{"compound": "hexagonal TiIrGe", "space_group": "P63/mmc, #194", "system": "Ta(Ti), 1 in 12", "method": "HSE06 hybrid DFT", "electronic DOS in a window of about ±0.4 eV centered on the Fermi energy [states/eV per atom]": 0.440}